Simulation summary

- intermetallic Ca4MgGa3 in P4/mmm, substitutional Ge on the Ga site (Ge_Ga) (site 1 of 3), 1/12 substitution: r²SCAN+SOC electronic DOS in a window of about ±0.4 eV centered on the Fermi energy 0.429 states/eV per atom
- intermetallic YAg6Al4 in P-6m2, neutral vacant Al site (Va_Al) (10-fold site), 33-atom supercell: HSE06 electronic DOS in a window of about ±0.4 eV centered on the Fermi energy 0.347 states/eV per atom
- scandium zirconium oxide (Sc3ZrO6) in P21/m: HSE06 (remark: doubtful: the k-points may have missed a band edge, or a crossing of bands) electronic DOS in a window of about ±0.4 eV centered on the Fermi energy 0.045 states/eV per atom
- GeSi6C6Sn in Cm, neutral C-on-Si antisite (site 1 of 6), 28-atom cell: PBEsol (remark: doubtful: it relaxed to a cell whose proportions differ from the given one's by over 8%) electronic DOS in a window of about ±0.4 eV centered on the Fermi energy 0.100 states/eV per atom
- Al2B2PSb2As in Cm: r2SCAN electronic DOS in a window of about ±0.4 eV centered on the Fermi energy 0.093 states/eV per atom, Al2B2PAs3–Al2B2PSb3 mixing energy (Cm endmembers as reference) 87.80 meV per atom
- NiAs-type titanium(II) selenide, substitutional Li on the Ti site (Li_Ti), 1/18 substitution: HSE06 electronic DOS in a window of about ±0.4 eV centered on the Fermi energy 0.474 states/eV per atom
- Zr3SSe3Te2 in P3m1: MS-PBEl electronic DOS in a window of about ±0.4 eV centered on the Fermi energy 0.224 states/eV per atom
- platinum nickel germanide (PtNi3Ge2) in P4mm, substitutional Pb on the Ge site (Pb_Ge) (next to 5 Ni and 4 Pt), 1/8 substitution: HSEsol electronic DOS in a window of about ±0.4 eV centered on the Fermi energy 0.209 states/eV per atom
- titanium tungsten molybdenum silicide (TiWMo2Si8) in P4/mmm, neutral vacant Ti site (Va_Ti), 48-atom supercell: optB88-vdW electronic DOS in a window of about ±0.4 eV centered on the Fermi energy 0.243 states/eV per atom
- intermetallic IrRhIn2 in P4/mmm: r2SCAN electronic DOS in a window of about ±0.4 eV centered on the Fermi energy 0.410 states/eV per atom
- niobium tin sulfide (Nb6SnS8) in P-3: r2SCAN electronic DOS in a window of about ±0.4 eV centered on the Fermi energy 0.244 states/eV per atom
- magnesium vanadium rhodium boride (Mg2VRh5B2) in P4/mbm, neutral vacant Rh site (Va_Rh) (14-fold site), 40-atom supercell: r²SCAN+D3(BJ)-ATM (remark: doubtful: a label or description may not fit the structure that was computed) electronic DOS in a window of about ±0.4 eV centered on the Fermi energy 0.360 states/eV per atom, spin polarization near the Fermi level 27.14 %, cell spin magnetic moment 3.633 μB, largest atomic spin magnetic moment 1.131 μB
- Ca2Ni12P7 in P-6, S substituting for P (9-fold site), 1 in 14: r2SCAN (remark: doubtful: the average over energy may be far from the value at the Fermi level itself, and can even change the other way) electronic DOS in a window of about ±0.4 eV centered on the Fermi energy 0.532 states/eV per atom
- Hf4IrPd in P4/mcc, Au substituting for Pd, 1 in 4: LDA electronic DOS in a window of about ±0.4 eV centered on the Fermi energy 1.116 states/eV per atom
- barium molybdenum oxide (BaMoO3) in P63/mmc, substitutional Sb on the Mo site (Sb_Mo), 1/8 substitution: r2SCAN electronic DOS in a window of about ±0.4 eV centered on the Fermi energy 0.406 states/eV per atom
- PtSbS in P213: optB88-vdW electronic DOS in a window of about ±0.4 eV centered on the Fermi energy 0.423 states/eV per atom